Computed values

DFT (r2SCAN) gives cubic BeSe (F-43m, no. 216) (tensile axis ∥ [100], all other σij = 0) a lateral strain in the [010] direction at 15% elongation of -2.9 %, a lateral strain in the [010] direction at 17.5% elongation of -3.2 %, a lateral strain in the [010] direction at 20% elongation of -3.4 %, a lateral strain in the [010] direction at 22.5% elongation of -3.6 %, a lateral strain in the [010] direction at 25% elongation of -3.7 % and a lateral strain in the [010] direction at 27.5% elongation of -3.8 %. DFT (r2SCAN) gives tetragonal SiO₂ (P4₁2₁2, no. 92) (tetragonal α-cristobalite, [001] tension, other five stress components relaxed) (remark: past the first instability in r2SCAN) a lateral strain in the [100] direction at 16.2% elongation of 1.9 %, a lateral strain in the [100] direction at 17.5% elongation of 1.4 %, a lateral strain in the [100] direction at 20% elongation of 0.5 %, a lateral strain in the [100] direction at 22.5% elongation of -0.4 %, a lateral strain in the [100] direction at 25% elongation of -1.2 % and a lateral strain in the [100] direction at 27.5% elongation of -2.0 %. DFT (r2SCAN) gives an ordered alloy with Zr on 1 of 16 W sites in W (Im-3m) (neutral W15Zr cell of symmetry Pm-3m, in tension along [100], other stresses relaxed) a transverse strain perpendicular to the loading direction and to [010] at 1% tensile strain of -0.3 %, a transverse strain perpendicular to the loading direction and to [010] at 2.5% tensile strain of -0.6 %, a transverse strain perpendicular to the loading direction and to [010] at 5% tensile strain of -1.3 %, a transverse strain perpendicular to the loading direction and to [010] at 7.5% tensile strain of -2.0 %, a transverse strain perpendicular to the loading direction and to [010] at 10% tensile strain of -2.7 % and a transverse strain perpendicular to the loading direction and to [010] at 12.5% tensile strain of -3.4 %. DFT (r2SCAN) gives cubic CoAl (Pm-3m, no. 221) (relaxed [111] tensile loading at a fixed hydrostatic pressure of 8 GPa, with the pressurized crystal as the stress and strain reference) (remark: run without spin, though a magnetic state lies lower at the highest stress) a lateral strain in the [1-10] direction at 15% elongation of -2.8 %, a lateral strain in the [1-10] direction at 17.5% elongation of -3.3 %, a lateral strain in the [1-10] direction at 20% elongation of -3.8 %, a lateral strain in the [1-10] direction at 22.5% elongation of -4.3 %, a lateral strain in the [1-10] direction at 25% elongation of -4.7 % and a lateral strain in the [1-10] direction at 27.5% elongation of -5.2 %. DFT (r2SCAN) gives ZrN (Fm-3m) (under a constant hydrostatic pressure of 4 GPa, in tension along [111], other stresses relaxed, stress and strain counted from the hydrostatic state) (remark: past the first instability in r2SCAN) a lateral strain in the [1-10] direction at 37.5% elongation of -4.7 %, a lateral strain in the [1-10] direction at 40% elongation of -4.7 %, a lateral strain in the [1-10] direction at 42.5% elongation of -4.9 %, a lateral strain in the [1-10] direction at 45% elongation of -5.0 % and a lateral strain in the [1-10] direction at 47.5% elongation of -5.5 %. DFT (r2SCAN) predicts that an ordered alloy with S on 1 of 16 Si sites in Si (Fd-3m, no. 227) (Si₁₅S (R3m), uncharged cell, stretched in the [111] direction with all other strains free to relax) (remark: the cell distorts with no load, and only one orientation of that was followed; a metastable form, as the cell has a lower one with no load) has a transverse strain perpendicular to the loading direction and to [1-10] at 15% tensile strain of -2.0 %, a transverse strain perpendicular to the loading direction and to [1-10] at 16.5% tensile strain of -2.0 %, a transverse strain perpendicular to the loading direction and to [1-10] at 17.5% tensile strain of -2.1 %, a transverse strain perpendicular to the loading direction and to [1-10] at 18.8% tensile strain of -2.0 % and a transverse strain perpendicular to the loading direction and to [1-10] at 20% tensile strain of -2.0 %. DFT (r2SCAN) predicts that tetragonal SnO₂ (P4₂/mnm, no. 136) (rutile-type, [001] uniaxial tension, all other stress components relaxed) (remark: past the first instability in r2SCAN) has a lateral strain in the [100] direction at 22.5% elongation of -6.3 %, a lateral strain in the [100] direction at 25% elongation of -6.7 %, a lateral strain in the [100] direction at 27.5% elongation of -7.2 %, a lateral strain in the [100] direction at 30% elongation of -7.6 %, a lateral strain in the [100] direction at 32.5% elongation of -8.0 % and a lateral strain in the [100] direction at 35% elongation of -8.3 %. DFT (r2SCAN) gives cubic Rh (Fm-3m, no. 225) (tensile axis ∥ [221], all other σij = 0) a lateral strain in the [1-10] direction at 1% elongation of -0.1 %, a lateral strain in the [1-10] direction at 2.5% elongation of -0.3 %, a lateral strain in the [1-10] direction at 5% elongation of -0.6 % and a lateral strain in the [1-10] direction at 7.5% elongation of -0.9 %. DFT (r2SCAN) gives AlAs (F-43m) (under a constant hydrostatic tension of 2 GPa, in tension along [111], other stresses relaxed, stress and strain counted from the hydrostatic state) a lateral strain in the [1-10] direction at 1% elongation of -0.2 %, a lateral strain in the [1-10] direction at 2.5% elongation of -0.4 %, a lateral strain in the [1-10] direction at 5% elongation of -0.7 %, a lateral strain in the [1-10] direction at 7.5% elongation of -1.0 %, a lateral strain in the [1-10] direction at 10% elongation of -1.2 % and a lateral strain in the [1-10] direction at 12.5% elongation of -1.3 %. DFT (r2SCAN) predicts that an ordered alloy with Mn on 1 of 8 Ti sites in TiN (Fm-3m, no. 225) (neutral Ti7MnN8 cell of symmetry Fm-3m, in tension along [100], other stresses relaxed) has a transverse strain perpendicular to the loading direction and to [010] at 1% tensile strain of -0.2 %, a transverse strain perpendicular to the loading direction and to [010] at 2.5% tensile strain of -0.5 %, a transverse strain perpendicular to the loading direction and to [010] at 5% tensile strain of -0.9 %, a transverse strain perpendicular to the loading direction and to [010] at 7.5% tensile strain of -1.3 %, a transverse strain perpendicular to the loading direction and to [010] at 10% tensile strain of -1.7 % and a transverse strain perpendicular to the loading direction and to [010] at 12.5% tensile strain of -2.1 %. DFT (r2SCAN) gives orthorhombic HfO₂ (Pca2₁, no. 29) (polar orthorhombic, axes b < c < a, uniaxial tension along [010], other stresses relaxed) a transverse strain perpendicular to the loading direction and to [100] at 15% tensile strain of -3.0 %, a transverse strain perpendicular to the loading direction and to [100] at 16.2% tensile strain of -3.1 % and a transverse strain perpendicular to the loading direction and to [100] at 17.5% tensile strain of -3.0 %. DFT (r2SCAN) gives orthorhombic Ag₃Sn (Pmmn, no. 59) (D0a, b < c < a, uniaxial tension along [001], other stresses relaxed) a lateral strain in the [100] direction at 1% elongation of -0.4 %, a lateral strain in the [100] direction at 2.5% elongation of -0.8 %, a lateral strain in the [100] direction at 5% elongation of -1.4 %, a lateral strain in the [100] direction at 7.5% elongation of -1.9 %, a lateral strain in the [100] direction at 10% elongation of -2.4 % and a lateral strain in the [100] direction at 12.5% elongation of -2.8 %. DFT (r2SCAN) predicts that cubic Ru (Fm-3m, no. 225) (tensile axis ∥ [221], all other σij = 0) (remark: past the first instability in r2SCAN) has a transverse strain perpendicular to the loading direction and to [1-10] at 5% tensile strain of -1.8 %, a transverse strain perpendicular to the loading direction and to [1-10] at 7.5% tensile strain of -2.6 %, a transverse strain perpendicular to the loading direction and to [1-10] at 10% tensile strain of -3.2 %, a transverse strain perpendicular to the loading direction and to [1-10] at 12.5% tensile strain of -4.1 %, a transverse strain perpendicular to the loading direction and to [1-10] at 15% tensile strain of -5.1 % and a transverse strain perpendicular to the loading direction and to [1-10] at 16.2% tensile strain of -5.7 %. DFT (r2SCAN) gives orthorhombic IrSi (Pnma, no. 62) (MnP-type, b < a < c, uniaxial tension along [001], all other stress components relaxed) a transverse strain perpendicular to the loading direction and to [100] at 1% tensile strain of -0.9 %, a transverse strain perpendicular to the loading direction and to [100] at 2.5% tensile strain of -2.1 %, a transverse strain perpendicular to the loading direction and to [100] at 5% tensile strain of -4.0 %, a transverse strain perpendicular to the loading direction and to [100] at 7.5% tensile strain of -5.4 %, a transverse strain perpendicular to the loading direction and to [100] at 10% tensile strain of -6.8 % and a transverse strain perpendicular to the loading direction and to [100] at 12.5% tensile strain of -7.9 %. DFT (r2SCAN) predicts that Pt (Fm-3m) (in tension along [100], other stresses relaxed) (remark: a lower, probably false magnetic state was set aside; past the first instability in r2SCAN) has a lateral strain in the [010] direction at 7.5% elongation of -2.7 %, a lateral strain in the [010] direction at 10% elongation of -3.3 %, a lateral strain in the [010] direction at 12.5% elongation of -3.9 %, a lateral strain in the [010] direction at 15% elongation of -4.4 %, a lateral strain in the [010] direction at 17.5% elongation of -4.8 % and a lateral strain in the [010] direction at 20% elongation of -5.2 %. DFT (r2SCAN) gives tetragonal TaAl₃ (I4/mmm, no. 139) (D0_22, constant P = −2 GPa, tension ∥ [100], other stress components relaxed, stress and strain relative to the hydrostatic reference) a lateral strain in the [010] direction at 1% elongation of -0.3 %, a lateral strain in the [010] direction at 2.5% elongation of -0.8 %, a lateral strain in the [010] direction at 5% elongation of -1.6 %, a lateral strain in the [010] direction at 7.5% elongation of -2.3 %, a lateral strain in the [010] direction at 10% elongation of -3.2 % and a lateral strain in the [010] direction at 12.5% elongation of -4.3 %.